{"compound": "Nb in place of Li at the 180° domain wall on (11-20) in R3c LiTaO3", "system": "the Y wall, charge +4, defect at (0.25, 0.25, 0.25) of the non-polar parent's rhombohedral cell, one defect per 81 Å² of wall", "method": "HSE06 on r2SCAN+rVV10 geometries", "remark": "not checked against measurements", "barrier to domain-wall motion in the defect-free reference, same wall area [eV]": 0.099}
{"compound": "rearranged form of amorphous SiO2 with F", "system": "one impact of a neutral 35 eV Ar atom, incident along the normal, aimed at a point 0.1 Å from the middle of the widest gap between the top atoms, on a line that passes 1.84 Å from F 0.5 Å below the top and 1.56 Å from O 1.2 Å below the top, slab at 0 K, at the moment of the greatest force on the projectile", "method": "r2SCAN molecular dynamics", "remark": "the total energy wasn't well conserved; one trajectory, not a mean; a learned potential made the glass", "E_kin,proj [eV]": 9.16}
{"compound": "wurtzite AlN with Ca on 2.08% of the cation sites and O on 2.08% of the anion sites", "system": "stress-free, one quasi-random Al47CaN47O cell", "method": "r2SCAN+rVV10", "mean BEC of Al perpendicular to c [e]": 2.53, "average cc component of the Born effective charge tensor of Al [e]": 2.68, "mean BEC of Ca perpendicular to c [e]": 2.22, "average cc component of the Born effective charge tensor of Ca [e]": 2.33, "mean BEC of N perpendicular to c [e]": -2.53, "average cc component of the Born effective charge tensor of N [e]": -2.68}
{"compound": "perovskite SrTiO3 with 1 Zr for Ti in 4 formula units", "system": "(001) film at -2% biaxial strain, space group P4", "method": "LDA", "remark": "not checked against measurements; for one orientation of the dopants", "energy of the strained cell relative to the stress-free cell [meV per formula unit]": 20.7, "mean in-plane stress σ∥ (tension positive) [GPa]": -4.4}
{"compound": "InGaZnO4", "space_group": "P2/m", "system": "(N_O–Sn_Ga) defect complex, Ga and Zn ordered in rows, charge 0, on the O site with 2 Ga at 1.88 to 2.15 Å and 2 Zn at 1.97 Å", "method": "r2SCAN", "Bader charge of one O atom 2.2 Å from the defect center [e]": -1.30, "O Bader charge averaged over 2 atoms located 2.3 Å from the center of the defect [e]": -1.30, "Bader charge of one Ga atom 2.4 Å from the defect center [e]": 1.83, "Zn Bader charge averaged over 2 atoms located 2.4 Å from the center of the defect [e]": 1.27, "Bader charge of one O atom 3.1 Å from the defect center [e]": -1.30, "O Bader charge averaged over 2 atoms located 3.4 Å from the center of the defect [e]": -1.30}
{"compound": "Si", "system": "(Sn_Si–Si_i) defect complex, charge +1, spin 1/2, about Cs symmetry, nucleus: Si with 4 Si at 2.35 to 2.38 Å, 3.06 Å from the atom with the most spin, mean of 2 alike", "method": "HSE06", "remark": "this charge is never the stable one; the isotropic part lacks core polarization", "smallest-magnitude principal value of the ²⁹Si hyperfine tensor [MHz]": -16.7, "middle principal silicon-29 HFC value by magnitude [MHz]": -16.8, "largest-magnitude principal value of the ²⁹Si hyperfine tensor [MHz]": -21.2}
{"compound": "MnP-type NiSi", "space_group": "Pnma", "method": "RPBE", "remark": "not checked against measurements", "Sharvin conductance per unit area through the (001) plane [×10¹⁵ S/m²]": 0.500, "Sharvin conductance per unit area through the (100) plane [×10¹⁵ S/m²]": 0.644, "Sharvin conductance per unit area through the (010) plane [×10¹⁵ S/m²]": 0.566, "Sharvin conductance per unit area through the (110) plane [×10¹⁵ S/m²]": 0.609, "Sharvin conductance per unit area through the (101) plane [×10¹⁵ S/m²]": 0.625, "Sharvin conductance per unit area through the (011) plane [×10¹⁵ S/m²]": 0.563}
{"compound": "vacant O site near the interface of the HfO2/SiO2 stack on the (110) face of Si", "system": "1.5 Å into the amorphous HfO2 from interface 2, the first interface of SiO2 with HfO2, at a site bonded to 3 Hf", "method": "r2SCAN", "remark": "one site in one model; one charge is only metastable; a lower structure may be missing; the same calculation in HSE06 missed its lab check", "energy of the +2/+1 charge transition level above the valence-band maximum of silicon [eV]": -0.06}
{"compound": "the gas-phase reaction MoCl5 + Si(OH)(OSiH3)3 → Mo(OH)Cl4 + SiCl(OSiH3)3", "system": "second reactant: a molecular model of a lone silanol; surface modeled: silica", "method": "ωB97M-V//ωB97X-D3(BJ)", "remark": "not checked against measurements", "reaction enthalpy ΔHr (298 K) [kJ mol⁻¹]": -0.4, "reaction Gibbs free energy (T = 100 °C, p = 1 bar) [kJ mol⁻¹]": -3.9, "reaction Gibbs free energy (T = 200 °C, p = 1 bar) [kJ mol⁻¹]": -4.7, "reaction Gibbs free energy (T = 300 °C, p = 1 bar) [kJ mol⁻¹]": -5.4, "reaction Gibbs free energy (T = 400 °C, p = 1 bar) [kJ mol⁻¹]": -6.2}
{"compound": "amorphous Al2O3 with 7.2 OH per nm²", "system": "surface O atom (bonded to 2 Al; accepting an H bond from N; 2.4 Å below the adsorbate-free surface's top heavy atom) beside reacted Mo(NMe2)4 (turned into C8H25MoN4 (with H from the slab, on O)), coverage 0.90 per nm²", "method": "r2SCAN on r2SCAN+rVV10 geometries", "remark": "one small patch, and a learned potential made the glass; the surface is metastable, as it has a lower form; other products may be lower", "ground-state Bader charge of O [e]": -1.62, "atoms-in-molecules (AIM) charge on O with the core vacancy present and its charge counted [e]": -0.92}
{"compound": "clean Cu(111) surface", "system": "reaction [C6H6N]* + Hf(OiPr)4 → OiPr* + [C6H6N]Hf(OiPr)3 (Hf(OiPr)4 = tetraisopropoxohafnium) at a full inhibitor layer of aniline (bound by aniline → C6H6N* + ½ H2; 5.4 per nm²), 1.48 nm² cell, gas at 10 Pa", "method": "transition-state theory on r2SCAN+rVV10", "remark": "not checked against measurements; a surface atom is drawn up, over an unknown barrier; with estimated vibrations", "Arrhenius-form activation energy for release of the gaseous product from the surface at 250 °C [eV]": 1.53, "log10 of the prefactor of desorption of the gaseous product in s⁻¹ at 250 °C": 19.2, "log10[k_des(product) (s⁻¹)] at 250 °C": 4.5}
{"compound": "WC", "space_group": "P-6m2", "system": "free-standing 0.51 nm thick (10-10) film, 4 atomic layers, unlike faces with the top one C-terminated", "method": "RPBE on rescaled r2SCAN geometries", "remark": "this method missed its lab check on elements' work functions", "average work function of the top and bottom surfaces [eV]": 5.14}
{"compound": "gas-phase formation of WO(C2H5)F3 and Zn(C2H5)F from WOF4 and Zn(C2H5)2 via ligand exchange", "method": "transition-state theory with Eckart tunneling on r2SCAN-D4//ωB97X-D3(BJ) (ωB97X-V for some structures)", "remark": "not checked against measurements", "log10 of the high-pressure-limit rate constant (cm³ molecule⁻¹ s⁻¹) at 100 °C": -17.6, "log10 of the high-pressure-limit rate constant (cm³ molecule⁻¹ s⁻¹) at 200 °C": -17.2, "log10 of the high-pressure-limit rate constant (cm³ molecule⁻¹ s⁻¹) at 300 °C": -16.9, "log10 of the high-pressure-limit rate constant (cm³ molecule⁻¹ s⁻¹) at 400 °C": -16.6}
{"compound": "(213) twin interface in C11b MoSi2", "method": "r2SCAN", "remark": "not checked against measurements", "interfacial energy of the grain boundary [J/m2]": 1.096, "interface excess volume per area [Å]": 0.08}
{"compound": "Cu–Hf pair (neutral atoms, isolated)", "system": "lowest electronic state found, relative to the separate atoms", "method": "scalar-relativistic PBE0", "remark": "not checked against measurements; lacks spin-orbit coupling, which matters here", "potential energy of interaction with the atoms 1.6 Å apart [eV]": 7.576, "potential energy of interaction with the atoms 1.8 Å apart [eV]": 2.333, "potential energy of interaction with the atoms 2 Å apart [eV]": -0.002, "potential energy of interaction with the atoms 2.2 Å apart [eV]": -1.102}
{"compound": "monoclinic (P21/c) ZrO2", "system": "clamped to the polar phase's (111) plane at +1% biaxial strain, in its own lowest orientation", "method": "PBEsol", "remark": "not checked against measurements", "total energy relative to the ferroelectric orthorhombic (Pca2_1) film [meV per formula unit]": 13.7}
{"compound": "the aqueous conversion of [Al(C5H9NO2)(OH)(H2O)4]²⁺ (octahedral, singlet, ligand bound by 1 carboxyl O, protonated at amine N) to [Al(C5H8NO2)(H2O)4]²⁺ (octahedral, singlet, ligand bound by 1 amine N and 1 carboxyl O)", "system": "balanced by liquid water; ligand, in any protonation state: L-prolinate", "method": "PBE0-D3(BJ)/SMD//B3LYP-D4 with no outer waters", "remark": "not checked against measurements", "ΔG° at 25 °C [kJ mol⁻¹]": 6.8}
{"compound": "the gas-phase reaction WCl4 + H2 → WHCl3 + HCl", "method": "transition-state theory on r2SCAN-D4//PBE0-D3(BJ)", "remark": "not checked against measurements; oxidative addition wasn't searched", "log10(k_obs/s⁻¹) under pseudo-first-order conditions, 100 Pa co-reactant, 200 °C": -7.6, "log10(k_obs/s⁻¹) under pseudo-first-order conditions, 100 Pa co-reactant, 300 °C": -5.3, "log10(k_obs/s⁻¹) under pseudo-first-order conditions, 100 Pa co-reactant, 400 °C": -3.8}
{"compound": "CH2CHCH adspecies on the Si termination of Mo5Si3(110)", "method": "RPBE//rev-vdW-DF2", "remark": "the same calculation in rev-vdW-DF2 missed its lab check", "formation energy referenced to gas-phase CH4 and H2 [eV]": 3.59}
{"compound": "glassy GaF3", "system": "reaction Ga* + 3 F* + 2 Hacac(g) → Ga vacancy + GaF(acac)2(g) + 2 HF(g) at a top Ga atom (originally bonded to 5 F), 1.39 nm² cell", "method": "rev-vdW-DF2//r2SCAN+rVV10", "remark": "r2SCAN+rVV10 missed its lab check on which materials etch; one site of one small amorphous model", "net reaction energy per atom removed [eV]": 1.62}
{"compound": "gas-phase reaction ZrOBr⁻ → ZrO + Br⁻", "method": "ωB97M-V//ωB97X-D3(BJ)", "remark": "not checked against measurements; spin-contaminated; a ground state's spin is unsure", "dissociation energy at 0 K [eV]": 2.44}
{"compound": "the gas-phase reaction LaHCl2 → LaCl2 + H", "method": "ωB97M-V//PBE0-D3(BJ)", "remark": "not checked against measurements", "bond dissociation enthalpy (BDE) at 298 K [kJ mol⁻¹]": 298.7, "reaction Gibbs free energy at 298 K and 1 bar [kJ mol⁻¹]": 269, "reaction Gibbs free energy at 500 K and 1 bar [kJ mol⁻¹]": 249, "reaction Gibbs free energy at 700 K and 1 bar [kJ mol⁻¹]": 228}
{"compound": "gas-phase reaction between WOCl4 and atomic H yielding WOCl3 and HCl by abstraction", "method": "ωB97M-V//ωB97X-D3(BJ)", "transmission coefficient κ (Eckart tunneling, highest TS, 100 °C)": 1.3, "transmission coefficient κ (Eckart tunneling, highest TS, 200 °C)": 1.2, "transmission coefficient κ (Eckart tunneling, highest TS, 300 °C)": 1.1, "transmission coefficient κ (Eckart tunneling, highest TS, 400 °C)": 1.1}
{"compound": "amorphous indium gallium zinc oxide with an atomic ratio of In:Ga:Zn = 3:2:1", "system": "O atom (bonded to 3 In and 1 Zn; to 3 In without the defect; 2.90 Å from the defect) at an O vacancy (charge +2; the missing O was bonded to 3 In and 1 Ga; nearest metals Ga at 2.1 Å, In at 2.3 Å, In at 2.4 Å, In at 2.8 Å and Zn at 2.9 Å)", "method": "HSE06 on r2SCAN geometries", "remark": "such values missed their lab check; a learned potential made the glass; includes a lasting rearrangement of the glass", "NQCC C_Q for ¹⁷O [MHz]": -1.77}